DFT results

[HSE06 on r2SCAN geometries] amorphous In-Ga-Zn oxide (In:Ga:Zn = 4:2:3), Ga atom (bonded to 5 O at 1.79 to 2.02 Å), defect-free, quenched sample 4 (remark: such values missed their lab check; a learned potential made the glass): ⁷¹Ga quadrupolar coupling constant C_Q = -20.7 MHz
[DFT-HSE06] monoclinic HfO2 in P21/c, vacancy on the hafnium sublattice, charge -1, spin 1/2, about C1 symmetry, nucleus: O with 3 Hf at 2.06 to 2.09 Å, 2.89 Å from the atom with the most spin (remark: the state is in doubt): ¹⁷O hyperfine coupling (A_xx + A_yy + A_zz)/3 = -3.64 MHz, electron–nuclear dipolar coupling constant T for ¹⁷O (A∥ = A_iso + 2T) = -2.50 MHz, ¹⁷O quadrupole coupling constant = 0.73 MHz, EFG asymmetry (V_xx − V_yy)/V_zz = 0.70, spin-up minus spin-down electron count in the atom's Voronoi cell = 0.013 electrons, s-orbital spin population in the atom's PAW sphere = 0.001 electrons